Computed values

Compound	System	Functional	Remark	Result
amorphous SiO2 with a surface OH density of 4.1 nm⁻²	band of the symmetric C-H stretch of CH2 bonded to two C (mixed with the symmetric C-H stretch of CH3 bonded to C; one mode per cell) at the reacting site before the step O-H* + O-Si(nPr)Cl2* → (O)2Si(nPr)Cl* + HCl (earlier: Si(nPr)Cl3 binds at O-H and loses Cl as HCl), 1.5 nm² cell	GGA-PBEsol	such values missed their lab check in r2SCAN+rVV10; one small patch, and a learned potential made the glass	harm. freq. 2942 cm-1
monoclinic HfO2(-111), initially bare, with O replaced by 2 Cl at 1.5 per nm²	recoil ejection of HfCl from the surface, kick along the outward normal to the group HfCl as a whole with ligands that it shared with its neighbours, which has 6 Hf-O, 1 Hf-Cl and 1 Cl-Hf bonds to the surface and whose Hf lies 2.49 Å below the highest atom, 1.31 nm² cell at 0 K, one trajectory after a recoil of 24.13 eV	r2SCAN molecular dynamics	-	increase in potential energy at t = 12.79 fs 2.00 eV; increase in potential energy at t = 23.01 fs 3.72 eV; increase in potential energy at t = 35.84 fs 5.31 eV; increase in potential energy at t = 49.49 fs 6.97 eV; increase in potential energy at t = 64.42 fs 7.89 eV; increase in potential energy at t = 79.08 fs 8.77 eV